DFT results

r2SCAN run on Cu₂RuO₅ (space group #10) finished: density = 6.34 g cm⁻³, decomposition energy ΔEd (compound minus competing phases) = 34 meV per atom, atomisation energy per atom = 4.36 eV/atom, total density of states (TDOS) at EF = 0.19 per eV per atom
r2SCAN run on ScZr3N5 (space group C2/m) finished: density = 5.46 g cm⁻³, decomposition energy ΔEd (compound minus competing phases) = 24 meV per atom, atomisation energy per atom = 6.87 eV/atom
r2SCAN run on LuHfCo₄ (space group #216) finished: density = 11.61 g cm⁻³, decomposition energy ΔEd (compound minus competing phases) = 39 meV per atom, atomisation energy per atom = 5.13 eV/atom, total density of states (TDOS) at EF = 0.91 per eV per atom
r2SCAN run on Cs4CI3 (space group Cmmm) finished: density = 3.95 g cm⁻³, atomisation energy per atom = 3.03 eV/atom
r2SCAN+rVV10 run on SiN₂O₇ (space group #2) finished: density = 2.24 g cm⁻³, decomposition energy ΔEd (compound minus competing phases) = 29 meV per atom, atomisation energy per atom = 4.47 eV/atom
r2SCAN run on InVO4 (space group P21/m) finished: density = 6.09 g cm⁻³, decomposition energy ΔEd (compound minus competing phases) = 188 meV per atom, atomisation energy per atom = 5.15 eV/atom; vs experimental value: InVO4 (phase not stated): density = 4.61 g/cm³ (crystalline phase)
r2SCAN run on CaVO₃F (space group #11) finished: density = 3.10 g cm⁻³, decomposition energy ΔEd (compound minus competing phases) = 42 meV per atom, atomisation energy per atom = 5.82 eV/atom
r2SCAN run on Ag₂InGe (space group #11) finished: density = 8.26 g cm⁻³, decomposition energy ΔEd (compound minus competing phases) = 36 meV per atom, atomisation energy per atom = 3.01 eV/atom, total density of states (TDOS) at EF = 0.22 per eV per atom
r2SCAN+rVV10 run on VWN₃ (space group #26) finished: density = 9.56 g cm⁻³, decomposition energy ΔEd (compound minus competing phases) = 69 meV per atom, atomisation energy per atom = 6.36 eV/atom, total density of states (TDOS) at EF = 0.02 per eV per atom
r2SCAN+U+rVV10 run on BiNi₂AlO₆ (space group #146) finished: density = 7.16 g cm⁻³, decomposition energy ΔEd (compound minus competing phases) = 41 meV per atom
r2SCAN run on Mn₂O(AsO₄) (space group #15) finished: density = 4.47 g cm⁻³, decomposition energy ΔEd (compound minus competing phases) = 50 meV per atom, atomisation energy per atom = 4.69 eV/atom
HSE06+D3 run on MgNiFeSnSe₄ (space group #25) finished: density = 5.46 g cm⁻³
r2SCAN run on GeIrO₄ (space group #113) finished: density = 9.08 g cm⁻³, decomposition energy ΔEd (compound minus competing phases) = 31 meV per atom, atomisation energy per atom = 5.08 eV/atom
r2SCAN run on Cu₈Bi (space group #51) finished: density = 9.41 g cm⁻³, decomposition energy ΔEd (compound minus competing phases) = 29 meV per atom, atomisation energy per atom = 3.69 eV/atom, total density of states (TDOS) at EF = 0.30 per eV per atom
r2SCAN+U run on AlVO3 (space group R-3) finished: density = 4.48 g cm⁻³, decomposition energy ΔEd (compound minus competing phases) = 24 meV per atom
r2SCAN run on Pd₆CuCd₅ (space group #71) finished: density = 10.74 g cm⁻³, decomposition energy ΔEd (compound minus competing phases) = 9 meV per atom, atomisation energy per atom = 3.22 eV/atom, total density of states (TDOS) at EF = 0.23 per eV per atom